First-principles data

crystal & symmetry & functional & result \\
\hline
Al2MoO6 & P-31m & DFT (r2SCAN) & elastic shear modulus 178 GPa; elastic modulus 436 GPa \\
WMo$_2$N$_3$ & Cm, No. 8 & DFT (r2SCAN) & mass density 10.66 g/cm^3; formation energy with respect to competing phases 44 meV atom⁻¹; atomization energy per atom 6.09 eV/atom; density of states at the Fermi energy 0.11 per eV per atom \\
Al$_2$ZrO$_5$ & Pmmn, No. 59 & r2SCAN, at 300 K with vibrations & mean atomic volume at T = 300 K (r²SCAN, lattice vibrations included) 10.79 A^3/atom \\
Mg$_7$Ga$_4$(11-20) surface & P-6m2, No. 187 & DFT (r2SCAN) & WF 3.78 eV \\
AlRuO$_4$ & I4$_1$md, No. 109 & hybrid DFT (HSE06) & highest magnetic moment on any atom 1.52 Bohr magnetons; magnetisation μ$_{0M}$ 0.00 T \\
Hf$_3$TaGaSi & C2, No. 5 & DFT (r2SCAN) & atomic volume 18.2 A^3/atom \\
PdAgGa$_2$ & P4$_2$/mnm, No. 136 & DFT (r2SCAN) & atomic volume 17.8 A^3/atom \\
BeMnO2 & I-42d & r2SCAN+U & compression modulus 164 GPa \\